Formula & Space group & Theory & Remark & Formation energy from the elements [eV atom⁻¹] \\
\hline
SrAu2In & R-3m & DFT-PBEsol & - & -0.55 \\
trigonal GaAl$_3$N$_3$Bi & P3m1 & hybrid DFT (HSE06) & doubtful: it includes the strain energy of another functional's geometry & -0.91 \\
RuPdAs & F-43m & SOGGA & - & -0.20 \\
monoclinic Fr$_2$KIBr$_2$ & C2/m & DFT (r2SCAN) & - & -1.96 \\